Simulation summary

the reactant complex of the gas-phase insertion NbCl5 + SiF2 → Nb(SiClF2)Cl4, singlet by PW6B95-D3(BJ)//ωB97X-D3(BJ) (remark: not checked against measurements) -> relative enthalpy at 298 K (vs. separated reactants) -38.7 kJ/mol
reactant complex of the gas-phase protolysis Al(N(CH3)2)3 + CH3OH → Al(N(CH3)2)2(CH3O) + HN(CH3)2, 2S+1 = 1 by ωB97M-V//ωB97X-D3(BJ) (remark: not checked against measurements) -> relative enthalpy at 298 K (vs. separated reactants) -69.6 kJ/mol
prereaction complex for the ligand exchange AlH(CH3)2(g) + Zn(C2H5)2(g) → Al(C2H5)(CH3)2(g) + ZnH(C2H5)(g), 2S+1 = 1 by r2SCAN-D4//ωB97X-D3(BJ) (remark: not checked against measurements) -> relative enthalpy at 298 K (vs. separated reactants) -47.7 kJ/mol
product complex for the gas-phase ligand-exchange reaction InCl3 + AlI3 → InCl2I + AlClI2, 2S+1 = 1 by PBE0-D3(BJ)//ωB97X-D3(BJ) (remark: not checked against measurements) -> relative enthalpy at 298 K (vs. separated reactants) -173.6 kJ/mol
an intermediate of the gas-phase oxidative addition Mo(CO)5 + HI → MoHI(CO)5, singlet, with both the old and the new bonds by r2SCAN-D4//ωB97X-D3(BJ) (remark: not checked against measurements) -> relative enthalpy at 298 K (vs. separated reactants) -65.0 kJ/mol
product complex (PC) for Pt(CH2CHCH2)2 + CH3OH → Pt(CH2CHCH2)(CH3O) + CH3CHCH2 (protolysis, gas phase), 2S+1 = 1 by ωB97M-V//ωB97X-D3(BJ) (remark: not checked against measurements) -> relative enthalpy at 298 K (vs. separated reactants) -9.3 kJ/mol
an intermediate of the gas-phase ligand exchange Ru(dmpd)2 + Al(CH3)3 → Ru(dmpd)(CH3) + Al(dmpd)(CH3)2, singlet, with both the old and the new bonds; dmpd: 2,4-dimethylpentadienyl by r2SCAN-D4//ωB97X-D3(BJ) (remark: not checked against measurements) -> relative enthalpy at 298 K (vs. separated reactants) -25.0 kJ/mol
product complex for the gas-phase ligand-exchange reaction InF3 + AlI3 → InF2I + AlFI2, 2S+1 = 1 by PBE0-D3(BJ)//ωB97X-D3(BJ) (remark: not checked against measurements) -> relative enthalpy at 298 K (vs. separated reactants) -342.5 kJ/mol
product complex of the gas-phase ligand exchange Cu(dmap)2 + Si2H6 → CuH(dmap) + CH3N(CH3)CH2CH(CH3)OSiH2SiH3, doublet; dmap: 1-dimethylamino-2-propoxide by PBE0-D3(BJ)//ωB97X-D3(BJ) (remark: not checked against measurements) -> relative enthalpy at 298 K (vs. separated reactants) -33.7 kJ/mol
an intermediate of the gas-phase ligand exchange NbF5 + AlH(CH3)2 → NbHF4 + Al(CH3)2F, singlet, with both the old and the new bonds by PBE0-D3(BJ)//ωB97X-D3(BJ) (remark: not checked against measurements) -> relative enthalpy at 298 K (vs. separated reactants) -131.0 kJ/mol
product complex of the gas-phase ligand exchange MoO2Br2 + Al(N(CH3)2)3 → MoO2(N(CH3)2)Br + Al(N(CH3)2)2Br, 2S+1 = 1 by PW6B95-D3(BJ)//ωB97X-D3(BJ) (remark: not checked against measurements) -> relative enthalpy at 298 K (vs. separated reactants) -227.0 kJ/mol
the reactant complex of the gas-phase reaction Si(OCH3)3(CH2CH2CH3) + Si(O)(OSiH3)2 → Si(OCH3)(OSiH3)2(OSi(OCH3)2(CH2CH2CH3)), singlet; second reactant: a molecular model of a silanone, which is an Si=O; surface modeled: silica by ωB97M-V//ωB97X-D3(BJ) (remark: not checked against measurements) -> relative enthalpy at 298 K (vs. separated reactants) -144.7 kJ/mol
initial complex formed between NbF5 and HCOOH in the gas phase before protolytic cleavage to Nb(HCOO)F4 and HF, 2S+1 = 1 by PW6B95-D3(BJ)//ωB97X-D3(BJ) (remark: not checked against measurements) -> relative enthalpy at 298 K (vs. separated reactants) -90.7 kJ/mol
product complex for the gas-phase ligand-exchange reaction Ga(CH3)3 + Al(C2H5)3 → Ga(C2H5)(CH3)2 + Al(C2H5)2(CH3), 2S+1 = 1 by ωB97M-V//ωB97X-D3(BJ) (remark: not checked against measurements) -> relative enthalpy at 298 K (vs. separated reactants) -66.6 kJ/mol
intermediate in the gas-phase addition of BCl3 to WOCl4 to form W(BCl2O)Cl5, in the singlet state, with the new bonds and those yet to be cleaved by ωB97M-V//ωB97X-D3(BJ) (remark: not checked against measurements) -> relative enthalpy at 298 K (vs. separated reactants) 15.8 kJ/mol
initial complex formed between GaF3 and CH3OH in the gas phase before protolytic cleavage to Ga(CH3O)F2 and HF, 2S+1 = 1 by ωB97M-V//ωB97X-D3(BJ) (remark: not checked against measurements) -> relative enthalpy at 298 K (vs. separated reactants) -120.7 kJ/mol
the reactant complex of the gas-phase oxidative addition Mo(CO)5 + CH3CH2I → Mo(C2H5)I(CO)5, singlet by r2SCAN-D4//ωB97X-D3(BJ) (remark: not checked against measurements) -> relative enthalpy at 298 K (vs. separated reactants) -91.9 kJ/mol
product complex of the gas-phase reaction Hf(CH3)2Cp2 + SiH(NH2)3 → HfH(CH3)Cp2 + Si(CH3)(NH2)3, singlet; second reactant: a molecular model of a hydride on nitride; surface modeled: silicon nitride by PW6B95-D3(BJ)//ωB97X-D3(BJ) (remark: not checked against measurements) -> relative enthalpy at 298 K (vs. separated reactants) -62.2 kJ/mol
reactant complex of the gas-phase ligand exchange Pt(MeCp)(CH3)3 + Al(CH3)3 → Pt(CH3)4 + Al(MeCp)(CH3)2, 2S+1 = 1 by r2SCAN-D4//ωB97X-D3(BJ) (remark: not checked against measurements) -> relative enthalpy at 298 K (vs. separated reactants) -11.9 kJ/mol
entrance complex for the WF5 + SiH3F abstraction channel of the gas-phase WF6 + SiH3 reaction, spin multiplicity 2 by r2SCAN-D4//ωB97X-D3(BJ) (remark: not checked against measurements; strong spin-orbit coupling is left out) -> relative enthalpy at 298 K (vs. separated reactants) -0.6 kJ/mol
the reactant complex of the gas-phase ligand exchange IrF6 + SiH3N(CH3)2 → Ir(N(CH3)2)F5 + SiH3F, quartet by PW6B95-D3(BJ)//ωB97X-D3(BJ) (remark: not checked against measurements; strong spin-orbit coupling is left out) -> relative enthalpy at 298 K (vs. separated reactants) -138.0 kJ/mol
the reactant complex of the gas-phase reaction MoO2Br2 + SiH3NHSiH3 → MoO2(N(SiH3)2)Br + HBr, singlet; second reactant: a molecular model of an imide bridge; surface modeled: silicon nitride by r2SCAN-D4//ωB97X-D3(BJ) (remark: not checked against measurements) -> relative enthalpy at 298 K (vs. separated reactants) -29.1 kJ/mol
intermediate of the gas-phase ligand exchange Sc(N(CH3)2)3 + AlH3 → ScH(N(CH3)2)2 + AlH2(N(CH3)2), in the singlet state, with the new bonds and those yet to be cleaved by PW6B95-D3(BJ)//ωB97X-D3(BJ) (remark: not checked against measurements) -> relative enthalpy at 298 K (vs. separated reactants) -218.2 kJ/mol
the reactant complex of the gas-phase oxidative addition RhCl3 + HCl → RhHCl4, singlet by r2SCAN-D4//ωB97X-D3(BJ) (remark: not checked against measurements; a ground state's spin is unsure) -> relative enthalpy at 298 K (vs. separated reactants) -47.8 kJ/mol
the product complex of the gas-phase protolysis Ir(acac)3 + HCl → Ir(acac)2Cl + Hacac, singlet; Hacac: acetylacetone (enol), acac: acetylacetonate by PBE0-D3(BJ)//ωB97X-D3(BJ) (remark: not checked against measurements) -> relative enthalpy at 298 K (vs. separated reactants) -32.9 kJ/mol
the reactant complex of the gas-phase reaction RuCp2 + SiH(OSiH3)3 → RuHCp + Si(OSiH3)3(cyclo[CHCHCHCHCH]), singlet; second reactant: a molecular model of a hydride; surface modeled: silica by ωB97M-V//ωB97X-D3(BJ) (remark: not checked against measurements) -> relative enthalpy at 298 K (vs. separated reactants) 102.9 kJ/mol
intermediate in the gas-phase ligand-exchange reaction Pt(CH2CHCH2)2 + AlCl3 → Pt(CH2CHCH2)Cl + Al(CH2CHCH2)Cl2, in the singlet state, with the new bonds and those yet to be cleaved by PW6B95-D3(BJ)//ωB97X-D3(BJ) (remark: not checked against measurements) -> relative enthalpy at 298 K (vs. separated reactants) -102.3 kJ/mol
the reactant complex of the gas-phase insertion TaBr5 + SiF2 → Ta(SiBrF2)Br4, singlet by r2SCAN-D4//ωB97X-D3(BJ) (remark: not checked against measurements) -> relative enthalpy at 298 K (vs. separated reactants) -43.8 kJ/mol
initial complex formed between ZnCl2 and N2H4 in the gas phase before protolytic cleavage to Zn(NH2NH)Cl and HCl, 2S+1 = 1 by PW6B95-D3(BJ)//ωB97X-D3(BJ) (remark: not checked against measurements) -> relative enthalpy at 298 K (vs. separated reactants) -93.5 kJ/mol
reactant complex of the gas-phase reaction Hf(CH3O)3Cp + Si(OH)(CH3)(OSiH3)2 → Hf(OSi(CH3)(OSiH3)2)(CH3O)3 + CpH, singlet; second reactant: a molecular model of a silanol beside a methyl; surface modeled: a low-k organosilicate by PW6B95-D3(BJ)//ωB97X-D3(BJ) (remark: not checked against measurements) -> relative enthalpy at 298 K (vs. separated reactants) -62.6 kJ/mol
intermediate of the gas-phase silylation Rh(EtCp)(chd) + SiH4 → Rh(SiH3)(chd) + EtCpH, singlet, whose only reacting bonds are the old Rh-C and the new Rh-Si; EtCpH: 1-ethylcyclopentadiene, chd: 1,3-cyclohexadiene by PW6B95-D3(BJ)//ωB97X-D3(BJ) (remark: not checked against measurements) -> relative enthalpy at 298 K (vs. separated reactants) -13.2 kJ/mol
prereactive complex in the gas-phase abstraction reaction of H atoms with Al(CH3)3 forming Al(CH2)(CH3)2 and H2, spin multiplicity 2 by PBE0-D3(BJ)//ωB97X-D3(BJ) (remark: not checked against measurements) -> relative enthalpy at 298 K (vs. separated reactants) -32.2 kJ/mol